r2SCAN+rVV10 predicts that Pd$_2$PtSe$_6$ (space group R$\bar{3}$) has an energy of formation of -0.36 eV per atom.